Calculations on CdSiN2 in I-42d (-1.2% biaxial strain in the (001) plane) with optB88-vdW yield a computed band gap of 1.8 eV.
With HSE06, we obtain for YC in Cmcm (on the lattice of YB) a computed band gap of 0.0 eV.